{"compound": "LaZnSi", "space_group": "P-6m2", "system": "+3% biaxial strain in the (0001) plane, other dimensions held", "method": "DFT (r2SCAN)", "lowest optical phonon at the zone centre (negative if imaginary) [cm⁻¹]": 101.1}
{"compound": "In1 Zr2", "space_group": "#139", "method": "PET-OMAD-S (machine-learned potential)", "lowest optical phonon at the zone centre (negative if imaginary) [cm⁻¹]": 105.6}
{"compound": "Al1 Lu1 O6 Y2", "space_group": "#156", "method": "DFT (PBEsol)", "lowest optical phonon at the zone centre (negative if imaginary) [cm⁻¹]": -31.21, "mean electronic relative permittivity": 4.575, "long-wavelength refractive index (mean over directions)": 2.139, "birefringence (extraordinary less ordinary index)": -0.064}
{"compound": "Hf1 Pd1 Pt1 Zn1", "space_group": "#119", "method": "PET-OMAD-S (machine-learned potential)", "lowest optical phonon at the zone centre (negative if imaginary) [cm⁻¹]": 108.5}
{"compound": "Cl6 Mo1", "space_group": "#148", "system": "at 8 GPa", "method": "DFT-LDA", "lowest optical phonon at the zone centre (negative if imaginary) [cm⁻¹]": 122.0}
{"compound": "Cd3 S2 Se4 Zn3", "space_group": "#156", "method": "PET-OMat-S (machine-learned potential)", "lowest optical phonon at the zone centre (negative if imaginary) [cm⁻¹]": 26.10}
{"compound": "HfRuIrAl", "space_group": "F-43m", "system": "on the lattice of TiRuIrAl", "method": "hybrid DFT (HSE06)", "lowest optical phonon at the zone centre (negative if imaginary) [cm⁻¹]": 214.1}
{"compound": "Bi2 Ca1", "space_group": "#11", "system": "on the lattice of CaSb2", "method": "hybrid DFT (HSE06)", "remark": "doubtful: a control may not isolate what it is meant to, or may not be quite as described", "lowest optical phonon at the zone centre (negative if imaginary) [cm⁻¹]": 32.08}
{"compound": "Ca1 O6 Pb2 Pt1", "space_group": "#65", "method": "DFT (PBEsol)", "lowest optical phonon at the zone centre (negative if imaginary) [cm⁻¹]": 68.46}
{"compound": "BaCdF4", "space_group": "Cmcm", "method": "PET-MAD-S 1.6 (machine-learned potential)", "lowest optical phonon at the zone centre (negative if imaginary) [cm⁻¹]": -118.7}
{"compound": "Au2 Ge2 Y1", "space_group": "#139", "system": "at 6 GPa", "method": "PET-OMat-S (machine-learned potential)", "lowest optical phonon at the zone centre (negative if imaginary) [cm⁻¹]": 32.46}
{"compound": "Hf1 O4 Si1", "space_group": "#125", "method": "DFT (PBEsol)", "lowest optical phonon at the zone centre (negative if imaginary) [cm⁻¹]": 124.9}
{"compound": "Ag1 Cu1 N2 O2 Sn2", "space_group": "#6", "system": "on the lattice of CuAgGe2N2O2", "method": "DFT (PBEsol)", "lowest optical phonon at the zone centre (negative if imaginary) [cm⁻¹]": -56.28}
{"compound": "O1 P2 S2", "space_group": "#36", "method": "r2SCAN+D3(BJ)", "lowest optical phonon at the zone centre (negative if imaginary) [cm⁻¹]": 43.04}
{"compound": "MgVFe4", "space_group": "F-43m", "method": "PET-OMat-S (machine-learned potential)", "lowest optical phonon at the zone centre (negative if imaginary) [cm⁻¹]": 155.2}
{"compound": "C3 Si2 Ta1", "space_group": "#44", "method": "PET-OMat-S (machine-learned potential)", "lowest optical phonon at the zone centre (negative if imaginary) [cm⁻¹]": 158.8}
{"compound": "Cs1 H4 K1 Rb2", "space_group": "#65", "method": "DFT (r2SCAN)", "lowest optical phonon at the zone centre (negative if imaginary) [cm⁻¹]": 40.91}
{"compound": "rock-salt InAs", "space_group": "#225", "system": "+2% biaxial strain in the (001) plane", "method": "DFT (PBEsol)", "lowest optical phonon at the zone centre (negative if imaginary) [cm⁻¹]": 92.80}
{"compound": "Al3 As5 B2", "space_group": "#44", "system": "on the lattice of Ga3B2As5", "method": "DFT (r2SCAN)", "lowest optical phonon at the zone centre (negative if imaginary) [cm⁻¹]": 82.30}
{"compound": "H2 Sr2 Te1", "space_group": "#139", "method": "DFT (PBEsol)", "lowest optical phonon at the zone centre (negative if imaginary) [cm⁻¹]": 89.53, "mean electronic relative permittivity": 6.029, "long-wavelength refractive index (mean over directions)": 2.455, "birefringence (extraordinary less ordinary index)": 0.003}
{"compound": "LiCu2BiS4", "space_group": "I-42m", "system": "+0.75% biaxial strain in the (001) plane", "method": "PET-MAD-S 1.6 (machine-learned potential)", "lowest optical phonon at the zone centre (negative if imaginary) [cm⁻¹]": 74.89}
{"compound": "Mg2Cd3SeTe4", "space_group": "R3m", "system": "+0.8% biaxial strain in the (10-10) plane", "method": "DFT (PBEsol)", "lowest optical phonon at the zone centre (negative if imaginary) [cm⁻¹]": 21.03}
{"compound": "Fe5 Ga1", "space_group": "#12", "method": "DFT (r2SCAN)", "lowest optical phonon at the zone centre (negative if imaginary) [cm⁻¹]": 130.7}
{"compound": "In1 Mg3 N3", "space_group": "#123", "method": "SevenNet-0 (machine-learned potential)", "lowest optical phonon at the zone centre (negative if imaginary) [cm⁻¹]": 65.22}
{"compound": "Cd3 Se3 Te1 Zn1", "space_group": "#8", "system": "-1.5% uniaxial strain along [100]", "method": "Stillinger-Weber (force field)", "lowest optical phonon at the zone centre (negative if imaginary) [cm⁻¹]": 65.46}
{"compound": "Pd7 Ti1", "space_group": "#225", "system": "+3% biaxial strain in the (001) plane, other dimensions held", "method": "GFN1-xTB (tight binding)", "lowest optical phonon at the zone centre (negative if imaginary) [cm⁻¹]": 23.86}
{"compound": "Al2 Se4 Zn1", "space_group": "#121", "system": "+1% biaxial strain in the (110) plane", "method": "DFT (PBEsol)", "lowest optical phonon at the zone centre (negative if imaginary) [cm⁻¹]": 85.02}
{"compound": "Fe1 O1 Sc3", "space_group": "#221", "method": "DFT (r2SCAN)", "lowest optical phonon at the zone centre (negative if imaginary) [cm⁻¹]": 124.5}
{"compound": "In3AlAs4", "space_group": "I-42m", "method": "PET-OMat-S (machine-learned potential)", "lowest optical phonon at the zone centre (negative if imaginary) [cm⁻¹]": 57.17, "mean lattice thermal conductivity at 300 K [W/(m K)]": 13.81, "lattice thermal conductivity across the c axis at 300 K [W/(m K)]": 14.30, "lattice thermal conductivity along the c axis at 300 K [W/(m K)]": 12.84, "mean lattice thermal conductivity at 300 K with a single isotope of each element [W/(m K)]": 13.83}
{"compound": "O4 Pt1 Ru1", "space_group": "#65", "system": "-1.2% biaxial strain in the (001) plane", "method": "DFT (PBEsol)", "lowest optical phonon at the zone centre (negative if imaginary) [cm⁻¹]": 55.40}
{"compound": "As4 Ga1 In4 P1", "space_group": "#44", "system": "-2.4% uniaxial strain along [010], other dimensions held", "method": "PET-OMat-S (machine-learned potential)", "lowest optical phonon at the zone centre (negative if imaginary) [cm⁻¹]": 43.10}
{"compound": "Cs2AuInH6", "space_group": "Cm", "method": "DFT (PBEsol)", "lowest optical phonon at the zone centre (negative if imaginary) [cm⁻¹]": 30.77, "mean electronic relative permittivity": 3.613, "long-wavelength refractive index (mean over directions)": 1.901}